Computed values

| Formula | Space group | Case | Functional | Remark | Result | measured |
|---|---|---|---|---|---|---|
| YSc2InN4 | No. 160 | (0001)-plane biaxial strain: -1.2% | PBEsol | - | hole mass (harmonic mean over directions) 0.403 m_e; energy relative to the unstrained cell 5.033 meV/atom; mean in-plane stress, positive in tension -5.362 GPa | - |
| BaCaTi2O6 | Amm2 | - | PBEsol | doubtful | hole mass (harmonic mean over directions) 1.264 m_e | - |
| ordered In0.5Ga0.25Al0.25P | No. 8 | in the In2GaAlAs4 lattice | PBE | - | hole mass (harmonic mean over directions) 0.095 m_e | - |
| CdMgSSe | P3m1 | +1.5% uniaxial strain along [1-100], other dimensions held | PBE+D4 | - | hole mass (harmonic mean over directions) 0.410 m_e | - |
| HfZrTi2O8 | C222 | +1.5% uniaxial strain along [010] | mBJ | doubtful | hole mass (harmonic mean over directions) 3.572 m_e | - |
| NaICl2 | R-3m | - | PBE | - | hole mass (harmonic mean over directions) 1.770 m_e | - |
| CdPbO2 | - | 2D sheet, +1% in-plane biaxial strain | PBEsol | - | hole mass (harmonic mean over directions) 0.554 m_e; energy relative to the unstrained cell 1.463 meV/atom; mean in-plane stress, positive in tension 0.594 N/m | - |
| TiO2 | No. 152 | under uniaxial strain of +1% in the [0001] direction | LDA | doubtful | hole mass (harmonic mean over directions) 1.611 m_e | unstrained TiO2 (anatase, I41/amd): hole mass = 0.8 m_e |
| SrCaHf2O6 | P4mm | - | PBEsol | doubtful | hole mass (harmonic mean over directions) 1.775 m_e | - |
| AgAlCl2Br2 | No. 8 | - | PBE+D3(BJ) | - | hole mass (harmonic mean over directions) 1.553 m_e | - |
| ordered MgS0.1Se0.8Te0.1 | No. 8 | - | PBEsol | - | hole mass (harmonic mean over directions) 0.778 m_e | - |
| ordered Hf0.5Ti0.5SiO4 | No. 119 | (001)-plane biaxial strain: -2.4% | PBE | - | hole mass (harmonic mean over directions) 1.815 m_e; mean in-plane stress, positive in tension -9.433 GPa | - |
| ordered In0.375Ga0.25Al0.375N | No. 6 | - | PBEsol | - | hole mass (harmonic mean over directions) 0.449 m_e | - |
| SnPbGeSi3N8 | No. 6 | (001)-plane biaxial strain: -1% | PBE | doubtful | hole mass (harmonic mean over directions) 1.623 m_e | - |
| ScGaP2O8 | No. 81 | (001)-plane biaxial strain: +2% | PBE | doubtful | hole mass (harmonic mean over directions) 5.046 m_e | - |
| ordered Ga0.6Al0.4As | No. 160 | - | PBE+D4 | - | hole mass (harmonic mean over directions) 0.135 m_e | - |
| CuBiSCl2 | No. 63 | under uniaxial strain of +1% in the [100] direction | PBE+D3(BJ) | doubtful | hole mass (harmonic mean over directions) 1.145 m_e | - |
| willemite-II Si3N4 | No. 220 | under uniaxial strain of +2.4% in the [001] direction | PBE | doubtful | hole mass (harmonic mean over directions) 1.374 m_e | - |
| WMoS4 | P-6m2 | -2.4% biaxial strain in the (0001) plane | vdW-DF | - | hole mass (harmonic mean over directions) 0.978 m_e; energy relative to the unstrained cell 18.73 meV/atom; mean in-plane stress, positive in tension -6.553 GPa | - |
| K2Si2O5 | No. 88 | - | PBE | doubtful | hole mass (harmonic mean over directions) 5.686 m_e | - |
| zinc-blende ZnSe | - | under uniaxial strain of +1.2% in the [110] direction | PBEsol | - | hole mass (harmonic mean over directions) 0.216 m_e; energy relative to the unstrained cell 0.713 meV/atom; uniaxial stress, positive in tension 0.928 GPa | unstrained ZnSe (zincblende, F-43m): hole mass = 0.6 m_e |
| AlGa3N4 | P3m1 | - | PBE | - | hole mass (harmonic mean over directions) 0.549 m_e | - |
| NaLiSe | No. 216 | -2.25% biaxial strain in (001), no Poisson relaxation | GLLB-SC | - | hole mass (harmonic mean over directions) 0.880 m_e | - |
| SnGeSi2O8 | P1 | -0.75% uniaxial strain along [001] | PBE | doubtful | hole mass (harmonic mean over directions) 5.760 m_e | - |
| ordered Mg0.25Zn0.75O | No. 156 | (10-10)-plane biaxial strain: -2.25% | vdW-DF-C09 | - | hole mass (harmonic mean over directions) 0.834 m_e | - |
| LiLaSn2O6 | P4/mmm | - | PBE+D3 | doubtful | hole mass (harmonic mean over directions) 2.268 m_e | - |
| Ga3AlAs3Sb | Cm | +0.8% uniaxial strain along [001] | PBEsol | doubtful: the gap is so narrow that the bands may be inverted | hole mass (harmonic mean over directions) 0.073 m_e | - |
| ordered W0.5Mo0.5O3 | No. 51 | (100)-plane biaxial strain: -1% | PBE | doubtful: the gap is so narrow that the bands may be inverted | hole mass (harmonic mean over directions) 1.653 m_e | - |
| HfZrO4 | R-3m | - | optB86b-vdW | - | hole mass (harmonic mean over directions) 0.719 m_e | - |
| Si2P2O | No. 36 | (001)-plane biaxial strain: -2% | PBE+D4 | - | hole mass (harmonic mean over directions) 0.526 m_e; energy relative to the unstrained cell 6.541 meV/atom; mean in-plane stress, positive in tension -3.008 GPa | - |
| cubic CaF2 | - | (001)-plane biaxial strain: -0.5% | PBEsol | doubtful | hole mass (harmonic mean over directions) 1.940 m_e | - |
| LuSiGeNbO8 | No. 119 | in the LaSiGeNbO8 lattice | r2SCAN | - | hole mass (harmonic mean over directions) 3.269 m_e | - |